First-principles data

SnF3-NHSn(OH)3 dissolved in water, before any attack on the bond shown by the dash by B3LYP-D4/C-PCM -> distance between the central Sn and the leaving N 1.978 Å